First-principles data

| Crystal | Space group | System | Method | Result |
|---|---|---|---|---|
| AsCaNZr | P4/nmm, tetragonal | - | DFT (r2SCAN) | density 4.78 g/cm³; energy above competing phases 643 meV/atom; cohesive energy 4.83 eV/atom |
| GdOsGa3 | Pm-3m | - | DFT (r2SCAN) | density 10.49 g/cm³; energy above competing phases 11 meV/atom; cohesive energy 4.65 eV/atom; states at Fermi level 0.40 per eV per atom |
| BaIn2Rh3 | P6/mmm, hexagonal | spin polarization neglected | DFT (r2SCAN) | density 8.89 g/cm³; cohesive energy 4.32 eV/atom; states at Fermi level 0.53 per eV per atom |
| AlB2Cr3 | Pmmn, orthorhombic | - | DFT (r2SCAN) | density 5.73 g/cm³; energy above competing phases 39 meV/atom; cohesive energy 4.73 eV/atom; states at Fermi level 0.49 per eV per atom |